Computed values

With ωB97M-V//PBE0-D3(BJ), we obtain for the gas-phase reaction Ti(MeCp)(OMe)3 → Ti(MeCp)(OMe)2 + OMe (remark: not checked against measurements; unsure, as CCSD(T) disagrees) a bond dissociation enthalpy at 298 K of 333.6 kJ/mol, a Gibbs energy of reaction at 298 K and 1 bar of 280 kJ/mol, a Gibbs energy of reaction at 500 K and 1 bar of 241 kJ/mol and a Gibbs energy of reaction at 700 K and 1 bar of 202 kJ/mol.

Calculations on the gas-phase reaction NbF5(OH2) → NbF5 + H2O with CCSD(T)//PBE0-D3(BJ) (remark: not checked against measurements) yield a bond dissociation enthalpy at 298 K of 81.3 kJ/mol.

Calculations on the gas-phase reaction GaMe(OMe)2 → Ga(OMe)2 + Me with ωB97M-V//PBE0-D3(BJ) (remark: not checked against measurements) yield a bond dissociation enthalpy at 298 K of 321.4 kJ/mol, a Gibbs energy of reaction at 298 K and 1 bar of 275 kJ/mol, a Gibbs energy of reaction at 500 K and 1 bar of 243 kJ/mol and a Gibbs energy of reaction at 700 K and 1 bar of 211 kJ/mol.

Calculations on the gas-phase reaction Sc(NiPr2)3 → Sc(NiPr2)2 + NiPr2 with ωB97M(2)//PBE0-D3(BJ) (remark: not checked against measurements) yield a bond dissociation enthalpy at 298 K of 383.5 kJ/mol.

Calculations on the gas-phase reaction GaHEt2 → GaHEt + Et with ωB97M(2)//PBE0-D3(BJ) (remark: not checked against measurements) yield a bond dissociation enthalpy at 298 K of 299.5 kJ/mol.

Calculations on the gas-phase reaction TiF4(NCMe) → TiF4 + MeCN (NCMe: acetonitrile) with PBE0-D3(BJ) (remark: not checked against measurements) yield a bond dissociation enthalpy at 298 K of 46.0 kJ/mol and a reaction entropy at 298 K and 1 bar of 127 J/(mol K).

With PBE0-D3(BJ), we obtain for the gas-phase reaction BH2(SiH3) → BH2 + SiH3 (remark: not checked against measurements) a bond dissociation enthalpy at 298 K of 350.3 kJ/mol and a reaction entropy at 298 K and 1 bar of 139 J/(mol K).

Calculations on the gas-phase reaction SiBr(OMe)3 → Si(OMe)3 + Br with ωB97M(2)//PBE0-D3(BJ) yield a bond dissociation enthalpy at 298 K of 433.3 kJ/mol.